Calculated properties

* face-centered cubic Ir(110) coated with a thin melt-quenched SiO2 film, layer of 38 atoms per nm², mean of 2 samples, 125 Å² surface cell: r²SCAN (remark: a learned potential made the layer) mean Ir-O bond length between added atoms and the substrate 2.10 Å, mean Ir-Si bond length between added atoms and the substrate 2.64 Å